DFT results

We ran r2SCAN+rVV10 on a single Mg adatom on the bare wurtzite ZnO(10-10) surface and found that its distance to the nearest O atom (at the easiest hop's saddle) is 1.93 Å, its height above the clean surface's outermost atom (at the easiest hop's saddle) is 1.48 Å, its Bader charge (at the easiest hop's saddle) is 1.09 e and its magnitude of its Hirshfeld spin moment (at the easiest hop's saddle) is 0.00 μB.
We ran r2SCAN+rVV10 on a single Ag adatom on the bare anatase TiO<sub>2</sub>(101) surface and found that its distance to the nearest O atom (at its lowest site) is 2.18 Å, its height above the clean surface's outermost atom (at its lowest site) is 1.08 Å, its Bader charge (at its lowest site) is 0.70 e and its magnitude of its Hirshfeld spin moment (at its lowest site) is 0.00 μB.